First-principles data

* monoclinic hafnium(IV) oxide in P2_1/c, Ba_Hf-W_Hf complex, in its lowest form at each charge: DD-r2SCAN (remark: not checked against measurements) relaxation volume ΔV_rel of the 0 charge state 16.6 Å^3, rate of change of formation energy with (001) in-plane biaxial tensile strain at charge 0 -255 meV/%, strain coefficient of the formation energy for uniaxial stress along [100], tension positive, charge state q = 0 -123 meV/%
* α-cristobalite SiO2(101) with 4.9 single silanols per nm², reaction O-H* + Ni(iPr-amd)2 → O-Ni(iPr-amd)* + HiPr-amd (first ligand exchange; iPr-amd = N,N'-diisopropylacetamidinato), 1.63 nm² cell: RPBE//r2SCAN+rVV10 (remark: not checked against measurements; the path was followed in a higher electronic state) energy of reaction from isolated reactants to adsorbed products, before any product desorbs 0.73 eV, energy cost of desorbing the gaseous product from the surface -0.71 eV